Q: What does HSE06 at r2SCAN's lattice give for Sn on Si's site next to interstitial F in diamond cubic Si [Fd-3m] (charge -1, C3v symmetry)?
A: The F–Si bond length at the defect (64-site supercell, single k-point) is 1.804 Å.